crystal; space group; functional; remark; energy of mixing from BaSrTiS4 and BaSrHfS4 in the I4mm structure [meV/atom]
Ba2HfS8Sr2Ti; Amm2, #38; HSE06; doubtful: the cell and its end members may not have kept one structure; -0.115